DFT results

Q: What does TASK give for V_O defect in the interface region of Al₂O₃ on In₀.₅Ga₀.₅As(110) (0.8 Å into the amorphous Al2O3 from interface 2, the lower (110) face of In0.5Ga0.5As against Al2O3, at a site bonded to 2 Al + 1 Ga) (remark: one site in one model; shallow levels aren't counted; includes a wider rearrangement of the stack)?
A: The equilibrium defect charge state across the full band gap of In₀.₅Ga₀.₅As is -1 e.